DFT results

GeSi10C3 [R3m] by DFT-LDA → density of states within about 0.4 eV of the Fermi energy 0.145 states/eV per atom
Pb5SSe4 [C2/m] by GFN1-xTB (tight binding) → incompressibility 101 GPa
intermetallic LiLuNiPb [F-43m], (001) plane strained biaxially by +0.5% by MACE-MPA-0+D3(BJ) (machine-learned potential) → elastic strain energy 0.468 meV per atom, average in-plane normal stress (+ tensile, − compressive) 0.884 GPa
Ag2CdGeTe3S [P1], P1 order with 67% unlike pairs by PET-OMat-S (machine-learned potential) → V/N 30.6 A^3/atom
Ca3Cd2As4 [C2/m] by SOGGA → formation energy per atom -0.76 eV per atom
intermetallic V3In [P63/mmc] by DFT (r2SCAN) → crystallographic density Dx 7.191 g/cc, ⟨dNN⟩ 2.613 angstrom, lattice constant a 5.669 angstrom, c 4.441 angstrom, average distance from the In site to its 12 nearest neighbors 2.852 angstrom
HgMg4Se2Te3 [R3m] by AM05 → direction-averaged hole mass mh (harmonic mean) 0.274 m_e
In2Al4As3P3 [P3m1], (0001) plane strained biaxially by +1.5% by DFT (r2SCAN) → V/N 23.9 A^3/atom
Nb4GeC3 [P63/mmc] by DFT (r2SCAN) → formation energy per atom -0.67 eV per atom
CaYB2Se6 [R-3] by DFT (r2SCAN) (remark: doubtful: the average over energy may be far from the value at the Fermi level itself, and can even change the other way) → density of states within about 0.2 eV of the Fermi energy 0.707 states/eV per atom
HfNbSnS6 [R3] by r2SCAN+rVV10 → lowest optical phonon frequency at Γ (imaginary shown as negative) 49.33 cm-1
BaCa2NP [P4/mmm] by DFT-LDA → V/N 23.2 A^3/atom
InGa3N2As2 [R3m], under 12 GPa pressure by r2SCAN+D3(BJ) → computed bandgap energy 0.00 eV
intermetallic YAg [Cmcm] by DFT (PBEsol) → crystallographic density Dx 6.890 g/cc, ⟨dNN⟩ 2.978 angstrom, lattice constant a 3.683 angstrom, b lattice parameter 10.87 angstrom, c 4.739 angstrom, average distance from the Ag site to its 9 nearest neighbors 3.028 angstrom
CuMnS2 [P63/mmc] by TASK → density of states within about 0.2 eV of the Fermi energy 0.328 states/eV per atom, spin polarisation near the Fermi level 82.97 %, maximum atom-resolved spin moment 3.778 Bohr magnetons
Y2Ag2HfZrS8 [C2/m] by SCAN (remark: doubtful: it includes the strain energy of another functional's geometry) → formation energy per atom -1.68 eV per atom